Computed values

- InGaZnO$_4$ in the amorphous phase, O atom (neighbours In at 2.10 Å (which has 5 O), In at 2.12 Å (5 O), In at 2.13 Å (5 O); 2.85 Å from the defect) at an O vacancy (charge +2; the missing O was bonded to 1 In, 1 Ga and 1 Zn; nearest metals Zn at 2.3 Å, In at 2.6 Å, Ga at 2.7 Å, Zn at 3.2 Å and In at 3.4 Å), 1 eV broadening, energy scale calibrated to ZnO's measured peak: r2SCAN with a full core hole (remark: such values missed their lab check; a learned potential made the glass) O K-edge XANES onset energy at σ = 0.25 Mb 531.25 eV, center of gravity of the O K-edge absorption from 528 to 548 eV 538.36 eV, O K-edge XAS peak position (1st of 4 peaks) 532.7 eV, O K-edge XAS peak position (peak 2 of 4) 537.0 eV, O K-edge absorption peak energy (3rd of 4 peaks) 539.8 eV, energy of the 4th of 4 peaks in the oxygen K-edge X-ray absorption spectrum 543.0 eV